First-principles data

We ran PBE+D3(BJ) on TlInS3 (space group R3m) (-1% biaxial strain in the (0001) plane) and found that its ε_⊥ (normal to the (0001) plane) is 1.083 %.
We ran PBE on Mn1 Ni1 P2 S6 (space group C2, #5) (remark: doubtful) and found that its electron band mass is 1.22 m₀.
We ran HSE06 on Ag5 F13 Ti2 (space group C2/m, #12) ((001) in-plane biaxial strain of +0.5%) and found that its calculated band gap is 3.6 eV.
We ran revTPSS on Cs1 H2 Tl1 (space group R-3m, #166) and found that its mean density of states in a window of roughly ±0.2 eV centred on E_F is 0.167 states/eV per atom and its mean carrier speed at the Fermi energy is 6.060 10⁵ m/s.
We ran PBEsol on Ge1 Pd8 Si3 (space group Imm2, #44) (P = 4 GPa) and found that its mean density of states in a window of roughly ±0.4 eV centred on E_F is 0.404 states/eV per atom.
We ran SevenNet-0 (machine-learned potential) on B4 Mo1 Th1 (space group Cmmm, #65) and found that its bulk modulus B_0 is 198 GPa.
We ran CHGNet 0.3.0+D3(BJ) (machine-learned potential) on Cd1 Te2 Zn1 (space group P3m1, #156) (remark: without LO-TO splitting) and found that its highest-frequency Γ mode without LO–TO splitting is 155 cm-1.
We ran PBEsol on Co1 Fe2 Pt1 (space group Pmmm, #47) and found that its density is 12.47 g/cm3, its ⟨d_NN⟩ is 2.498 Å, its cell parameter a is 2.638 Å, its b-axis lattice constant is 3.520 Å, its c-axis length is 5.246 Å and its average Pt-site bond length (8 nearest neighbors) is 2.610 Å.
We ran LAK on orthorhombic NiGe and found that its mean density of states in a window of roughly ±0.2 eV centred on E_F is 0.274 states/eV per atom.
We ran PBE on O1 Te2 Y2 (space group P-6m2, #187) and found that its wavenumber of the lowest-lying optical phonon at the Brillouin zone centre (negative if imaginary) is 29.32 cm-1.
When HfSn2GeO8 (space group Imm2) is calculated with PBE, the V/N is 12 Å3/atom.
When Al2 O3 (space group R3m, #160) (P = 7.5 GPa) is calculated with PET-OMAD-S (machine-learned potential), the enthalpy difference with respect to the C2/m structure is 55.66 meV per atom.
When Hf3Nb5N8 (space group Fmm2) (-3% biaxial strain in the (001) plane) is calculated with PBEsol, the V/N is 10 Å3/atom.
We ran PBE0 on As1 Cu1 K2 (space group Cmcm, #63) (biaxially strained by -2.25% in the (001) plane, cell otherwise fixed) and found that its calculated band gap is 2.6 eV.
We ran PW91 on RbLiBa2Cl6 (space group P4/mmm) (at 3 GPa) and found that its electron band mass is 0.52 m₀.
When Ga1 In1 Sb2 (space group P3m1, #156) (ε_[11-20] = -1%, uniaxial) is calculated with HSEsol (remark: doubtful: the step to a band edge, which was taken from another method's bands, may not hold here), the calculated band gap is 0.0 eV. In experiments on unstrained Ga0.5In0.5Sb (alloy, F-43m), the band gap is 0.34 eV.
We ran PBEsol on Pt4GeSi3 (space group Pm) (-0.8% uniaxial strain along [010]) and found that its calculated band gap is 0.0 eV.
We ran PBE+D3(BJ) on a sheet of GeSnI4 (-1.5% biaxial strain in its plane) and found that its electron band mass is 0.25 m₀.
We ran LAK on HfTiN (space group Cmmm) (+1.5% biaxial strain in the (001) plane) and found that its mean density of states in a window of roughly ±0.2 eV centred on E_F is 0.415 states/eV per atom.
When Cs2TlVF6 (space group Fm-3m) is calculated with PBE, the spin polarisation near the Fermi level is 100 % and the highest spin moment of any atom is 1.854 Bohr magnetons.
We ran vdW-DF on anatase HfO₂ and found that its electron band mass is 0.63 m₀.
When Au3CuSn4 (space group P-3m1) (+1.6% uniaxial strain along [1-100]) is calculated with PBEsol, the cell parameter a is 4.319 Å, the c-axis length is 10.81 Å, the density is 10.89 g/cm3, the ⟨d_NN⟩ is 2.720 Å, the minimum distance from Cu to its nearest neighbors is 2.585 Å and the maximum first-shell Cu–neighbour separation r_max is 2.761 Å.
We ran PBEsol on Ga1 In1 Se1 Te1 (space group Fmmm, #69) and found that its V/N is 27 Å3/atom.
We ran PBEsol on Ba1 Hf2 O6 Sr1 (space group P4/mmm, #123) ((110) in-plane biaxial strain of +1%) and found that its cell parameter a is 4.132 Å, its c-axis length is 8.332 Å, its density is 7.915 g/cm3, its ⟨d_NN⟩ is 2.233 Å, its minimum distance from Hf to its nearest neighbors is 2.054 Å and its maximum first-shell Hf–neighbour separation r_max is 2.112 Å.